{"compound": "Y2Cu3Au", "space_group": "Fmmm", "method": "DFT-r2SCAN", "ωp [eV]": 4.78, "Fermi velocity vF (rms) [×10⁵ m/s]": 5.72, "resistivity–mean free path product (ρλ) [×10⁻¹⁶ Ω m²]": 13.4, "smallest intraband plasma frequency [eV]": 3.91, "Drude plasma energy (maximum over directions) [eV]": 5.32, "ρλ product along the best axis [×10⁻¹⁶ Ω m²]": 11.6}
{"compound": "BiNbO4", "space_group": "I41/a", "method": "DFT-r2SCAN", "dNN(Nb–O) [Å]": 1.87, "dNN(Bi–O) [Å]": 2.43}
{"compound": "Am2PN4", "space_group": "Pnma", "method": "DFT-r2SCAN", "volume per atom [Å3/atom]": 12.6}
{"compound": "Rb2Sr2WO6", "space_group": "C2/m", "method": "DFT-HSE06", "computed energy gap [eV]": 4.67}
{"compound": "BaLaGa", "space_group": "P4/nmm", "method": "r2SCAN+rVV10", "ωp [eV]": 3.24, "Fermi velocity vF (rms) [×10⁵ m/s]": 4.27, "resistivity–mean free path product (ρλ) [×10⁻¹⁶ Ω m²]": 20.8, "smallest intraband plasma frequency [eV]": 0.89, "Drude plasma energy (maximum over directions) [eV]": 3.92, "ρλ product along the best axis [×10⁻¹⁶ Ω m²]": 14.3}
{"compound": "Cs3Sr2Br7", "space_group": "I4/mmm", "method": "r2SCAN+rVV10", "Cs 5p orbital occupancy per atom": 6.0, "occupied Cs 5p band center relative to the valence band maximum [eV]": -6.67, "Br 4p orbital occupancy per atom": 5.8, "occupied Br 4p band center relative to the valence band maximum [eV]": -0.85}
{"compound": "SrP5", "space_group": "Pnma", "method": "DFT-r2SCAN", "interband ε2 at 3 eV": 8.9, "interband ε2 at 5 eV": 12}
{"compound": "Mg2TaPt3Sb3", "space_group": "Cc", "method": "DFT-r2SCAN", "K/μ": 2.22, "longitudinal wave speed cL [km/s]": 4.30, "transverse acoustic velocity [km/s]": 2.28, "Debye sound velocity vD [km/s]": 2.55, "Debye temp. [K]": 277, "minimum phonon thermal conductivity [W/mK]": 0.65}
{"compound": "MgAg14Sn", "space_group": "P4/mmm", "method": "DFT-r2SCAN", "formation energy [eV per atom]": -0.02}
{"compound": "FrRh5S8", "space_group": "C2/m", "method": "DFT-HSE06", "computed Eg^dir [eV]": 1.71, "computed band gap with SOC [eV]": 1.37, "computed spin-orbit-corrected direct band-gap energy [eV]": 1.69}
{"compound": "lanthanum borogermanate (LaGeBO5)", "space_group": "P3_1", "method": "DFT-r2SCAN", "average La Bader charge [e]": 2.29, "average Ge Bader charge [e]": 2.45, "average B Bader charge [e]": 2.44, "average O Bader charge [e]": -1.44}
{"compound": "Ca3Pd4In4", "space_group": "Immm", "method": "DFT-r2SCAN", "reflection dip wavelength λ_dip [nm]": 440, "dip reflectance [%]": 44}